crystal; system; theory; remark; ²⁹Si isotropic hyperfine coupling constant [MHz]; b(²⁹Si) (A∥ = a + 2b) [MHz]
Si-I; lattice vacancy adjacent to a substitutional C atom, charge +1, spin 1/2, about C3v symmetry, nucleus: Si with 3 Si at 2.34 to 2.37 Å, 4.34 Å from the atom with the most spin, mean of 3 alike; DD-PBE0 on HSE06 geometries; "sensitive to the k-mesh; rough, as it's sensitive to the k-mesh; the isotropic part lacks core polarization"; -4.69; -1.45